optPBE-vdW gives Ta3Nb3As3Sb2P in C2 a mixing energy relative to TaNbAsP and TaNbAsSb in the Imm2 structure of 37.26 meV/atom.